formula & symmetry & case & expt. & theory & result \\
\hline
CoPt & No. 51 & under 20 GPa pressure & CoPt (phase not stated) at ambient pressure: Young's modulus 196.13 GPa (tempered after quenching, partly ordered) & EAM (force field) & GH 66.14 GPa; Young's modulus E in the Hill approximation 185.1 GPa; νH 0.399; longitudinal sound velocity vl (polycrystalline) 4.696 km/s; aggregate shear-wave velocity VS 1.923 km/s; Debye temperature from elastic constants 284.7 K \\
AlPO₂Se₂ & No. 1 & - & - & MACE-MPA-0 (machine-learned potential) & GH 15.11 GPa; Young's modulus E in the Hill approximation 36.96 GPa; νH 0.223; longitudinal sound velocity vl (polycrystalline) 3.660 km/s; aggregate shear-wave velocity VS 2.184 km/s; Debye temperature from elastic constants 258.2 K \\
Sn₃Se₂Te & No. 164 & with the lattice vectors of Ge₃Se₂Te & - & r²SCAN+rVV10 & GH 32.11 GPa; Young's modulus E in the Hill approximation 86.51 GPa; νH 0.347 \\
Sr₄CdS₅ & No. 87 & - & - & PET-MAD-S 1.6 (machine-learned potential) & GH 32.66 GPa; Young's modulus E in the Hill approximation 81.91 GPa; C11 108.6 GPa; C12 37.49 GPa; C13 22.09 GPa; C33 118.8 GPa \\
W₂RhAl₃ & No. 166 & - & - & SevenNet-0 (machine-learned potential) & GH 76.66 GPa; Young's modulus E in the Hill approximation 204.2 GPa; C11 291.3 GPa; C12 151.7 GPa; C13 145.8 GPa; C33 363.7 GPa \\
Ti₅Al₂CN₂ & No. 166 & - & - & MACE-MPA-0 (machine-learned potential) & GH 113.8 GPa; Young's modulus E in the Hill approximation 277.0 GPa; C11 318.0 GPa; C12 89.71 GPa; C13 92.13 GPa; C33 283.0 GPa \\
Na₂PbZn₂S₄ & No. 12 & - & - & SevenNet-l3i5 (machine-learned potential) & GH 9.90 GPa; Young's modulus E in the Hill approximation 26.01 GPa; νH 0.314; longitudinal sound velocity vl (polycrystalline) 3.068 km/s; aggregate shear-wave velocity VS 1.598 km/s; Debye temperature from elastic constants 183.6 K \\
GeGaBiSe & No. 156 & with the lattice vectors of GeGaSbSe & - & rev-vdW-DF2 & GH 17.23 GPa; Young's modulus E in the Hill approximation 44.93 GPa; C11 80.02 GPa; C12 28.96 GPa; C13 27.55 GPa; C33 38.72 GPa \\
Cd₃Hg₃Se₅Te & No. 156 & - & - & SG4 & GH 13.73 GPa; Young's modulus E in the Hill approximation 37.67 GPa; C11 72.24 GPa; C12 40.27 GPa; C13 34.97 GPa; C33 76.05 GPa \\
Ca2NiGe2 & C2/m & - & - & MACE-MPA-0 (machine-learned potential) & GH 33.15 GPa; Young's modulus E in the Hill approximation 82.48 GPa; νH 0.244; longitudinal sound velocity vl (polycrystalline) 4.673 km/s; aggregate shear-wave velocity VS 2.720 km/s; Debye temperature from elastic constants 325.3 K \\
Ag₂ScAsSe₄ & No. 74 & - & - & PET-MAD-S 1.6 (machine-learned potential) & GH 24.48 GPa; Young's modulus E in the Hill approximation 65.76 GPa; νH 0.343; longitudinal sound velocity vl (polycrystalline) 4.065 km/s; aggregate shear-wave velocity VS 1.988 km/s; Debye temperature from elastic constants 237.9 K \\
Sc₃As₂Se & No. 164 & with the lattice vectors of Sc₃As₂S & - & PET-MAD-S 1.6 (machine-learned potential) & GH 60.45 GPa; Young's modulus E in the Hill approximation 150.2 GPa; C11 175.0 GPa; C12 51.90 GPa; C13 66.03 GPa; C33 155.1 GPa \\
W₅V₃ & No. 65 & - & - & MACE-MPA-0 (machine-learned potential) & GH 95.96 GPa; Young's modulus E in the Hill approximation 261.3 GPa; νH 0.361; longitudinal sound velocity vl (polycrystalline) 5.483 km/s; aggregate shear-wave velocity VS 2.555 km/s; Debye temperature from elastic constants 346.3 K \\
ordered InP₀.₅As₀.₂₅Sb₀.₂₅ & No. 156 & - & - & DFT (PBEsol) & GH 24.25 GPa; Young's modulus E in the Hill approximation 63.49 GPa; C11 88.68 GPa; C12 43.41 GPa; C13 31.48 GPa; C33 109.0 GPa \\
Rb₃VSeTe₃ & No. 160 & - & - & PET-OMat-S (machine-learned potential) & GH 7.32 GPa; Young's modulus E in the Hill approximation 18.20 GPa; C11 19.88 GPa; C12 5.56 GPa; C13 8.12 GPa; C33 23.94 GPa \\
CsAuBr₂I & No. 139 & - & - & PET-OMAD-S (machine-learned potential) & GH 6.56 GPa; Young's modulus E in the Hill approximation 16.89 GPa; C11 29.41 GPa; C12 12.29 GPa; C13 0.53 GPa; C33 33.97 GPa \\
Pb₃SnTe₄ & No. 65 & - & - & DFT (PBEsol) & GH 28.29 GPa; Young's modulus E in the Hill approximation 70.27 GPa; νH 0.242; longitudinal sound velocity vl (polycrystalline) 3.244 km/s; aggregate shear-wave velocity VS 1.893 km/s \\
Sc₄CoPd₂Zn & No. 166 & - & - & PET-OMat-S (machine-learned potential) & GH 37.23 GPa; Young's modulus E in the Hill approximation 99.19 GPa; C11 151.3 GPa; C12 78.04 GPa; C13 67.24 GPa; C33 158.5 GPa \\
Cs₂WBr₆ & No. 225 & - & - & MACE-MPA-0 (machine-learned potential) & GH 4.37 GPa; Young's modulus E in the Hill approximation 10.76 GPa; C11 12.59 GPa; C12 3.70 GPa; C44 4.32 GPa; νH 0.231 \\
InGaNAs & No. 8 & - & - & PET-OMat-S (machine-learned potential) & GH 37.83 GPa; Young's modulus E in the Hill approximation 98.00 GPa; νH 0.295; empirically estimated Vickers hardness 5.713 GPa; longitudinal sound velocity vl (polycrystalline) 4.725 km/s; aggregate shear-wave velocity VS 2.548 km/s \\
Y₄CPb₂ & No. 139 & - & - & DFT (PBEsol) & GH 40.93 GPa; Young's modulus E in the Hill approximation 102.5 GPa; C11 156.3 GPa; C12 23.10 GPa; C13 28.67 GPa; C33 147.9 GPa \\
PbGe11Si2 & R3m & - & - & PET-OMat-S (machine-learned potential) & GH 34.07 GPa; Young's modulus E in the Hill approximation 84.56 GPa; C11 103.7 GPa; C12 26.61 GPa; C13 30.70 GPa; C33 106.2 GPa \\
Ca2LaLuCu2Se6 & Pm & - & - & SevenNet-l3i5 (machine-learned potential) & GH 18.51 GPa; Young's modulus E in the Hill approximation 49.21 GPa; νH 0.329; longitudinal sound velocity vl (polycrystalline) 3.634 km/s; aggregate shear-wave velocity VS 1.833 km/s; Debye temperature from elastic constants 209.3 K \\
Sc₆O & No. 162 & - & - & SevenNet-l3i5 (machine-learned potential) & GH 41.48 GPa; Young's modulus E in the Hill approximation 113.0 GPa; C11 199.4 GPa; C12 112.7 GPa; C13 107.2 GPa; C33 183.1 GPa \\